Calculated properties

Ru₃Zr₂Sc in No. 164 by r2SCAN -> R at λ = 450 nm 47 %, R at λ = 550 nm 48 %, R at λ = 633 nm 53 %, R at λ = 650 nm 54 %
W₅NbTa₆ in No. 71 by r2SCAN -> R at λ = 450 nm 49 %, R at λ = 550 nm 47 %, R at λ = 633 nm 53 %, R at λ = 650 nm 55 %
CuYPO in No. 129 by r2SCAN -> R at λ = 450 nm 19 %, R at λ = 550 nm 23 %, R at λ = 633 nm 20 %, R at λ = 650 nm 18 %
GaAg₂Ca in No. 166 by r2SCAN -> R at λ = 450 nm 38 %, R at λ = 550 nm 68 %, R at λ = 633 nm 75 %, R at λ = 650 nm 77 %
Ag₂Pd₄Ni in No. 65 by r2SCAN -> R at λ = 450 nm 61 %, R at λ = 550 nm 64 %, R at λ = 633 nm 66 %, R at λ = 650 nm 67 %
La8MgAg2 in C2/m by r2SCAN -> R at λ = 450 nm 62 %, R at λ = 550 nm 69 %, R at λ = 633 nm 70 %, R at λ = 650 nm 69 %
Zn₃YSi in No. 107 by r2SCAN -> R at λ = 450 nm 53 %, R at λ = 550 nm 52 %, R at λ = 633 nm 57 %, R at λ = 650 nm 57 %
LaMg5P4 in P-3m1 by r2SCAN -> R at λ = 450 nm 30 %, R at λ = 550 nm 26 %, R at λ = 633 nm 23 %, R at λ = 650 nm 22 %